- ordered W0.5Mo0.5C (#25), +1.6% axial strain along [010] at fixed cross-section: DFT-PBEsol calculated band gap 0.00 eV [experimental value: unstrained W0.5Mo0.5C (hexagonal, P-6m2): band gap = 0 eV (a metal, no gap)]
- rhombohedral bismuth ferrite: DFT (r2SCAN) calculated band gap 1.86 eV
- Sn2SO, free-standing 2D crystal, under an in-plane biaxial strain of +1%: HSE06@PBE calculated band gap 2.11 eV
- Ta6CN5 (#10), 3 GPa: DFT-PBE calculated band gap 0.00 eV